Calculated properties

| crystal | space group | case | theory | energy difference ΔE with respect to the unstrained lattice [meV atom⁻¹] | direction-averaged in-plane stress σ$_{ip}$ (positive for tension) [GPa] |
|---|---|---|---|---|---|
| SnRhTe | P2$_{1}$/c | ε$_{biax}$ = +3% in the (010) plane, all other strains zero | MACE-MPA-0 (machine-learned potential) | 23.23 | 4.999 |